First-principles data

formula & symmetry & system & method & remark & result \\
\hline
CdGaON & Pca21 & Ag on Cd's site & r²SCAN, against HSE06's band edges & - & acceptor charge transition level referenced to the VBM 1.08 eV; deepest defect energy level (above the VBM or below the CBM, whichever is closer) 0.58 eV; defect emission peak energy 0.07 eV; classical capture barrier 0.00 eV \\
zinc-blende GaSb & - & Ga$_{\mathrm{Sb}}$ & r²SCAN+rVV10, against HSE06's band edges & - & acceptor charge transition level referenced to the VBM 0.12 eV; deepest defect energy level (above the VBM or below the CBM, whichever is closer) 0.26 eV \\
Mg$_4$CdTe$_5$ & P3m1 & As$_{\mathrm{Te}}$ & r²SCAN+rVV10, against HSE06's band edges & - & acceptor charge transition level referenced to the VBM 0.75 eV; deepest defect energy level (above the VBM or below the CBM, whichever is closer) 0.75 eV \\
CdZn$_4$Se$_4$S & Imm2 & P$_{\mathrm{S}}$ & r²SCAN, against HSE06's band edges & - & acceptor charge transition level referenced to the VBM 0.68 eV; deepest defect energy level (above the VBM or below the CBM, whichever is closer) 0.68 eV \\
monoclinic Dy$_2$O$_3$ & C2/m & Cl$_{\mathrm{i}}$ & r²SCAN, against HSE06's band edges & 4f levels left out & acceptor charge transition level referenced to the VBM 2.22 eV; deepest defect energy level (above the VBM or below the CBM, whichever is closer) 2.22 eV \\
SnGeTe$_2$ & Pm & As$_{\mathrm{Te}}$ & a hydrogen-like model (on r²SCAN+rVV10's band mass) & a hydrogen-like estimate & acceptor charge transition level referenced to the VBM 0.00 eV; deepest defect energy level (above the VBM or below the CBM, whichever is closer) 0.00 eV \\
MgZn4Te5 & P3m1 & Bi on Te's site & r²SCAN+rVV10, against HSE06's band edges & - & acceptor charge transition level referenced to the VBM 0.79 eV; deepest defect energy level (above the VBM or below the CBM, whichever is closer) 0.79 eV; defect emission peak energy 1.14 eV; classical capture barrier 0.89 eV \\
Pb$_5$Zr$_4$TiO$_{15}$ & Cm & Li$_{\mathrm{Pb}}$ & r²SCAN, against HSE06's band edges & - & acceptor charge transition level referenced to the VBM 0.22 eV; deepest defect energy level (above the VBM or below the CBM, whichever is closer) 0.22 eV \\
wurtzite InSb & P6$_3$mc & Cr$_{\mathrm{In}}$ & r²SCAN+rVV10, against HSE06's band edges & - & acceptor charge transition level referenced to the VBM 0.30 eV; deepest defect energy level (above the VBM or below the CBM, whichever is closer) 0.07 eV \\
Ag3AsS4 & Pmn21 & interstitial F & r²SCAN, against HSE06's band edges & - & acceptor charge transition level referenced to the VBM 0.49 eV; deepest defect energy level (above the VBM or below the CBM, whichever is closer) 0.49 eV \\
NiSi$_{64}$ & R-3m & Ru$_{\mathrm{Si}}$ & r²SCAN, against HSE06's band edges & - & acceptor charge transition level referenced to the VBM 0.86 eV; deepest defect energy level (above the VBM or below the CBM, whichever is closer) 0.04 eV \\
GaAl$_3$Sb$_4$ & P-43m & Zn$_{\mathrm{Ga}}$ & a hydrogen-like model (on r²SCAN+rVV10's band mass) & a hydrogen-like estimate & acceptor charge transition level referenced to the VBM 0.04 eV; deepest defect energy level (above the VBM or below the CBM, whichever is closer) 0.04 eV \\
beta-SiB$_3$ & - & Be$_{\mathrm{Si}}$ & r²SCAN, against HSE06's band edges & - & acceptor charge transition level referenced to the VBM 1.11 eV; deepest defect energy level (above the VBM or below the CBM, whichever is closer) 1.07 eV \\
Cd$_3$ZnTe$_4$ & I-42m & Sb$_{\mathrm{Te}}$ & r²SCAN+rVV10, against HSE06's band edges & - & acceptor charge transition level referenced to the VBM 0.51 eV; deepest defect energy level (above the VBM or below the CBM, whichever is closer) 0.51 eV \\